Relaxed structures from a DFT study of an N vacancy near the interface of SiO2 on the polar faces of GaN

They can include metastable forms and reference structures, such as a clean host or a free molecule. Learned potentials proposed many of the starting structures, and made any amorphous part.

A reaction's end (Ga79H8N74O73Si33, charge +1), relaxed in HSE06:
267
Lattice="11.4786 0 0 -0.4415 11.4701 0 0.483 -0.349 25.1699" pbc="T T T"
H 5.994 8.57 0.012
N 2.229 8.858 0.448
N 8.47 7.219 0.496
N 4.593 11.017 0.551
N 9.359 4.205 0.723
N 6.211 4.951 0.747
N 3.181 5.716 0.716
N 0.106 6.486 0.725
N 10.684 9.589 0.837
N 7.759 10.415 0.819
N 1.881 0.478 0.861
N 10.311 1.227 0.902
N 7.172 1.941 0.886
N 0.985 3.48 0.853
N 4.109 2.718 0.968
Ga 3.72 0.872 1.343
Ga 7.993 5.452 1.283
Ga 1.851 7.057 1.29
H 4.806 7.819 1.306
Ga 10.287 7.754 1.284
Ga 7.396 8.629 1.313
Ga 3.928 9.359 1.289
Ga 0.988 10.119 1.348
Ga 6.736 0.114 1.355
Ga 8.957 2.446 1.444
Ga 2.735 3.974 1.433
Ga 11.105 4.75 1.377
Ga 0.553 1.723 1.522
Ga 5.869 3.211 1.523
Ga 4.89 6.127 1.478
Ga 9.472 10.945 1.509
N 7.151 8.537 3.217
N 6.725 0.122 3.317
N 3.666 0.89 3.32
N 11.127 4.729 3.328
N 8.035 5.501 3.261
N 1.877 7.048 3.263
N 10.227 7.785 3.253
N 4.049 9.335 3.255
N 0.996 10.077 3.295
N 0.564 1.68 3.431
N 8.931 2.441 3.389
N 5.854 3.197 3.431
N 2.744 3.976 3.364
N 4.956 6.228 3.383
N 9.394 10.854 3.419
Ga 0.096 6.523 3.927
Ga 8.482 7.259 3.944
Ga 5.376 8.046 3.925
Ga 1.898 0.384 3.98
Ga 10.268 1.179 4.043
Ga 7.171 1.9 4.009
Ga 4.067 2.682 4.005
Ga 0.979 3.477 4.012
Ga 9.357 4.242 3.974
Ga 6.306 4.985 4.019
Ga 3.173 5.758 3.991
Ga 2.308 8.815 3.967
Ga 10.716 9.551 3.969
Ga 7.607 10.331 3.968
Ga 4.527 11.094 3.98
N 1.88 0.378 5.924
N 7.155 1.909 5.94
N 4.06 2.689 5.949
N 0.979 3.459 5.935
N 9.352 4.243 5.916
N 6.29 4.994 5.948
N 3.202 5.756 5.919
N 0.104 6.521 5.886
N 8.48 7.278 5.893
N 5.408 8.048 5.887
N 2.327 8.823 5.91
N 10.727 9.555 5.908
N 7.613 10.316 5.913
N 4.529 11.088 5.929
N 10.267 1.16 5.977
Ga 8.918 2.45 6.547
Ga 11.129 4.726 6.545
Ga 1.882 7.033 6.529
Ga 10.248 7.789 6.549
Ga 6.739 0.125 6.579
Ga 3.635 0.891 6.57
Ga 0.578 1.668 6.579
Ga 5.84 3.206 6.571
Ga 2.732 3.983 6.577
Ga 8.038 5.506 6.608
Ga 4.965 6.267 6.584
Ga 7.166 8.544 6.58
Ga 4.095 9.308 6.583
Ga 0.995 10.081 6.592
Ga 9.392 10.815 6.555
N 1.911 7.035 8.445
N 6.751 0.127 8.526
N 3.63 0.891 8.513
N 0.592 1.658 8.526
N 8.905 2.445 8.467
N 5.83 3.216 8.51
N 2.704 3.997 8.508
N 11.125 4.705 8.48
N 4.974 6.264 8.54
N 10.245 7.789 8.495
N 7.181 8.547 8.536
N 4.114 9.305 8.548
N 9.416 10.799 8.497
N 8.019 5.502 8.561
N 0.999 10.084 8.557
Ga 10.253 1.163 9.02
Ga 0.141 6.51 9.012
Ga 7.151 1.937 9.142
Ga 4.036 2.717 9.078
Ga 9.357 4.211 9.139
Ga 2.319 8.786 9.149
Ga 4.533 11.122 9.135
Ga 1.893 0.387 9.24
Ga 0.959 3.448 9.199
Ga 3.2 5.762 9.189
Ga 8.495 7.275 9.212
Ga 5.446 8.016 9.217
Ga 10.732 9.533 9.219
Ga 7.659 10.33 9.178
Ga 6.25 4.974 9.251
N 10.222 1.172 10.892
N 0.208 6.51 10.873
N 3.977 2.748 10.958
N 7.115 1.944 11.083
N 9.343 4.195 11.071
N 3.215 5.755 11.108
N 2.363 8.79 11.089
N 7.73 10.357 11.119
N 4.524 11.139 11.113
N 0.883 3.417 11.212
N 8.496 7.261 11.183
N 5.472 8.042 11.23
N 1.92 0.397 11.285
N 6.206 4.944 11.257
N 10.781 9.475 11.254
Ga 4.115 9.33 11.481
Ga 11.091 4.831 11.611
Ga 6.789 0.149 11.71
Ga 3.739 1.037 11.744
Ga 0.421 1.559 11.71
Ga 8.912 2.403 11.667
Ga 5.711 3.107 11.733
Ga 10.336 7.582 11.679
Ga 9.528 10.898 11.681
Ga 2.701 3.987 11.796
Ga 8.008 5.438 11.781
Ga 1.881 6.991 11.786
Ga 7.258 8.611 11.896
Ga 1.089 10.025 11.924
Ga 4.902 6.256 11.967
O 10.618 6.031 13.058
O 10.962 0.327 13.174
O 4.886 2.036 13.209
H 2.706 3.918 13.324
H 1.662 6.939 13.3
O 6.644 -0.167 13.449
O 8.948 1.984 13.427
O 8.185 5.289 13.567
O 7.394 8.941 13.683
O 1.523 9.769 13.656
O 4.794 6.37 13.79
Si 9.83 0.923 14.249
Si 9.604 5.562 14.253
Si 7.075 10.359 14.407
O 8.507 11.115 14.733
Si 4.962 2.404 14.816
O 6.066 3.61 14.894
O 3.163 8.053 14.939
O 10.147 4.237 14.973
Si 2.404 9.478 14.956
O 3.569 10.612 15.003
Si 3.937 6.649 15.131
O 3.506 2.891 15.312
O 2.824 5.464 15.319
O 9.625 6.807 15.284
O 10.595 1.669 15.458
O 0.985 3.491 15.695
O 6.125 10.247 15.728
O 5.422 1.185 15.757
Si 10.899 3.189 15.94
Si 2.5 4.001 15.922
Si 4.754 11.067 16.011
O 7.389 5.801 16.053
Si 6.792 4.275 16.183
O 1.525 9.563 16.294
O 4.8 6.741 16.544
Si 8.53 6.912 16.454
O 7.914 3.254 16.722
O 8.195 8.487 16.677
O 10.501 9.85 16.871
O 5.647 4.407 17.324
O 10.359 3.317 17.478
O 2.666 4.077 17.504
Si 0.5 9.582 17.506
Si 9.025 9.618 17.501
O 4.266 10.794 17.531
O 8.115 10.938 17.708
Si 5.294 5.901 17.863
O 9.133 6.438 17.878
Si 8.834 3.166 18.06
O 0.561 8.161 18.304
O 0.92 10.783 18.529
O 6.623 6.395 18.705
O 8.589 1.786 18.846
Si 2.771 4.833 18.902
O 4.088 5.781 18.927
Si 8.028 0.286 19.017
O 9.389 9.162 19.019
Si 4.903 -0.209 19.067
O 8.377 4.328 19.105
Si 8.157 5.933 19.069
O 6.443 0.239 19.201
O 1.483 5.775 19.16
O 4.02 1.124 19.348
Si 1.033 7.268 19.566
O 2.891 3.626 19.948
Si 1.209 -0.174 20.061
O 4.048 10.012 20.054
O 2.311 7.989 20.247
O 1.659 1.359 20.311
Si 3.124 2.081 20.305
Si 9.455 10.075 20.359
O 8.175 11.048 20.361
O 8.641 6.58 20.467
O 10.713 11.073 20.487
O 11.281 7.1 20.628
Si 2.876 9.325 20.951
O 1.681 10.402 21.048
Si 9.826 7.338 21.263
O 9.524 8.915 21.469
O 3.912 2.232 21.711
O 5.361 0.12 22.313
O 3.194 8.868 22.511
Si 4.818 1.53 22.819
O 9.769 6.743 22.81
O 5.841 8.998 22.909
O 4.97 4.653 23.43
O 2.429 5.404 23.486
O 7.1 6.593 23.51
O 5.998 2.333 23.594
O 9.773 2.262 23.629
O 11.124 4.575 23.605
O 0.965 7.758 23.578
Ga 5.622 10.645 23.646
O 8.389 4.464 23.68
O 7.782 -0.27 23.808
O 1.143 1.264 23.767
Si 5.963 7.714 23.775
Si 2.189 8.75 23.792
O 8.418 8.653 23.817
O 9.938 10.71 23.797
Ga 6.604 4.079 23.941
Ga 0.755 5.966 23.92
Si 8.636 7.061 23.902
O 1.62 10.264 23.863
O 3.721 1.036 23.979
Ga 10.875 0.945 24.095
Si 9.81 3.793 24.073
Si 3.866 5.543 24.113
O 4.538 7.059 24.096
Si 8.495 10.198 24.217
Si 2.314 0.324 24.277
H 7.634 1.577 25.032
H 1.455 3.046 25.003
H 11.126 9.344 24.99
H 4.683 2.396 25.125
